| Crystal | Symmetry | Case | Functional | Remark | Result |
|---|---|---|---|---|---|
| tetragonal TiNi₂Si₃ | I4/mmm | - | TM | - | density of states within about 0.4 eV of the Fermi level 0.454 states/eV per atom |
| LaInAl | Pnma | - | r2SCAN | - | density of states within about 0.4 eV of the Fermi level 0.638 states/eV per atom |
| Sr2PdNiAs4 | Pm | Cd substituting for Pd, 1 in 4 | PBEsol | doubtful: the average over energy may be far from the value at the Fermi level itself, and can even change the other way | density of states within about 0.4 eV of the Fermi level 0.411 states/eV per atom |
| tetragonal SrMg₂PtGe | I4mm | - | HSE06 | - | density of states within about 0.4 eV of the Fermi level 0.338 states/eV per atom |
| tetragonal TaRuRh₂ | P4/mmm | neutral Ru-on-Ta antisite, supercell of 32 atoms | HSE12s | - | density of states within about 0.4 eV of the Fermi level 0.470 states/eV per atom |
| rhombohedral La₂CuSi | R3m | - | HISS | - | density of states within about 0.4 eV of the Fermi level 0.542 states/eV per atom |
| Cr3Si-type Mo₃Pt | - | Pd incorporated on the Pt sublattice, 1-in-8 replacement | PBEsol | - | density of states within about 0.4 eV of the Fermi level 0.984 states/eV per atom |
| monoclinic Y₂IrSi₂ | C2/m | Rh incorporated on the Ir sublattice, 1-in-6 replacement | r2SCAN | - | density of states within about 0.4 eV of the Fermi level 0.562 states/eV per atom |
| monoclinic ordered Sn₀.₂Ge₀.₂Si₀.₆ | C2/m | neutral Si vacancy (next to 1 Ge and 3 Sn), supercell of 30 atoms | LDA | - | density of states within about 0.4 eV of the Fermi level 0.177 states/eV per atom |
| Fe2Pt9Ag | P4/mmm | neutral Ag vacancy, 48-atom cell | PBEsol | - | density of states within about 0.4 eV of the Fermi level 0.942 states/eV per atom; spin polarisation near the Fermi level -19.03 %; largest spin moment on one atom 3.289 μB |
| cubic indium monotelluride | Fm3̄m | Sb incorporated on the In sublattice, 6.25% Sb doping | WC | doubtful: the k-mesh, or the interpolation on it, may be too coarse | density of states within about 0.4 eV of the Fermi level 0.456 states/eV per atom |
| rhombohedral Mg₄RhPd₂Ag | R3̄m | neutral Rh vacancy, supercell of 32 atoms | PBEsol | - | density of states within about 0.4 eV of the Fermi level 0.399 states/eV per atom |
| β-Mn-type Mo₃Al₂C | - | Ni incorporated on the Al sublattice, 1-in-8 replacement | r2SCAN-L | - | density of states within about 0.4 eV of the Fermi level 0.623 states/eV per atom |
| β-molybdenum diboride | - | Sn incorporated on the Mo sublattice, 1-in-8 replacement | PBEsol | - | density of states within about 0.4 eV of the Fermi level 0.254 states/eV per atom |
| Ag7Cu2 | C2/m | neutral Cu-on-Ag antisite (site 2 of 4), 27-atom cell | r2SCAN+SOC | doubtful | density of states within about 0.4 eV of the Fermi level 0.251 states/eV per atom |
| hexagonal InYGa | P6̄2m | - | rVV10 | - | density of states within about 0.4 eV of the Fermi level 0.569 states/eV per atom |
| hexagonal TiIrGe | P6̄m2 | - | r2SCAN | - | density of states within about 0.4 eV of the Fermi level 0.615 states/eV per atom |
| hexagonal YPt₂Ge | P6₃/mmc | neutral Ge-on-Y antisite, supercell of 32 atoms | PBEsol | - | density of states within about 0.4 eV of the Fermi level 0.399 states/eV per atom |
| hexagonal ZrTiCSe | P6̄m2 | neutral N interstitial defect, supercell of 32 atoms | HSE12s | - | density of states within about 0.4 eV of the Fermi level 0.244 states/eV per atom |
| cubic Ti₃Fe | Pm3̄n | - | HISS | - | density of states within about 0.4 eV of the Fermi level 0.845 states/eV per atom |
| C49 titanium disilicide | Cmcm | Mo incorporated on the Ti sublattice, 25% Mo doping | optB86b-vdW | - | density of states within about 0.4 eV of the Fermi level 0.420 states/eV per atom |
| Mg2Pd9In | P4/mmm | neutral Mg vacancy, 24-atom cell | r2SCAN-L | - | density of states within about 0.4 eV of the Fermi level 0.876 states/eV per atom |
| tetragonal Ag₃Cu₂NiSn₂ | P4̄m2 | Co incorporated on the Ni sublattice, 1-in-4 replacement | LDA | - | density of states within about 0.4 eV of the Fermi level 0.417 states/eV per atom |
| beta1-Cu3Al | Fm-3m | - | PBEsol+SOC | - | density of states within about 0.4 eV of the Fermi level 0.273 states/eV per atom |
| monoclinic Cu₂PbS₂Se | Cm | - | r2SCAN | - | density of states within about 0.4 eV of the Fermi level 0.582 states/eV per atom |
| tetragonal HfZr₂NbN₄ | P4/mmm | - | r2SCAN | - | density of states within about 0.4 eV of the Fermi level 0.320 states/eV per atom |
| orthorhombic Y₇TaIr₆Au₂ | Imm2 | two widely spaced dopants | HISS | - | density of states within about 0.4 eV of the Fermi level 0.420 states/eV per atom |
| monoclinic CaRhZn | C2/m | Cd incorporated on the Zn sublattice, 1-in-12 replacement | r2SCAN+D3(BJ) | - | density of states within about 0.4 eV of the Fermi level 0.527 states/eV per atom |
| tetragonal Zr₂PdNi₃In₂ | P4̄m2 | neutral Ni vacancy (site 3 of 3), supercell of 32 atoms | r2SCAN+rVV10 | - | density of states within about 0.4 eV of the Fermi level 0.662 states/eV per atom |
| rhombohedral Ni₃Sn₄ | R3̄m | - | r2SCAN | - | density of states within about 0.4 eV of the Fermi level 0.384 states/eV per atom |
| monoclinic Fe₂Ti₃O₈ | C2/m | - | r2SCAN | - | density of states within about 0.4 eV of the Fermi level 0.214 states/eV per atom; spin polarisation near the Fermi level -85.27 %; largest spin moment on one atom 3.695 μB |
| rhombohedral Pd₃NiGa₄ | R3 | - | MS0 | - | density of states within about 0.4 eV of the Fermi level 0.301 states/eV per atom |